With mBEEF, we obtain for a neutral aluminum vacancy (V_Al) in Sr2Au2Al [C2/m, no. 12] (relative to the pure elements, supercell of 30 atoms) (remark: doubtful: it includes the strain energy of another functional's geometry) a defect formation energy of 1.0 eV.
Calculations on neutral interstitial strontium (Sr_i) in SrPtNiGa2 [P4/nmm, no. 129] (relative to the pure elements, supercell of 30 atoms) with PET-OMat-S (machine-learned potential) yield a defect formation energy of 3.1 eV.
Calculations on a neutral sulfur vacancy (V_S) (site 3 of 3) in Zr4NiS8 [C2/m, no. 12] (relative to the pure elements, supercell of 26 atoms) with PBEsol yield a defect formation energy of 3.3 eV.
Calculations on neutral oxygen in an interstitial position (O_i) in ScPd6Sb [P4/mmm, no. 123] (relative to the pure elements, supercell of 32 atoms) with r²SCAN+D3(BJ)-ATM yield a defect formation energy of 0.1 eV.
Calculations on a neutral Au vacancy (site 2 of 5) in MnAu12Ag3 [P4/mmm] (32-atom cell, from the pure elements) with r²SCAN+rVV10 (remark: doubtful: it includes the strain energy of another functional's geometry) yield a defect formation energy of 0.9 eV.
With PBEsol, we obtain for a neutral carbon vacancy (V_C) (site 3 of 6) in PbSi2C3 [P3m1, no. 156] (relative to the pure elements, supercell of 36 atoms) (remark: doubtful) a defect formation energy of -1.2 eV.
With PBEsol, we obtain for a neutral Mo vacancy (site 1 of 2) in Ta4WMo3 [Pmmm] (32-atom cell, from the pure elements) a defect formation energy of 3.6 eV.
With BEEF-vdW, we obtain for a neutral aluminum vacancy (V_Al) (site 3 of 5) in La2AgAl7 [P-4m2, no. 115] (relative to the pure elements, supercell of 40 atoms) a defect formation energy of 0.8 eV.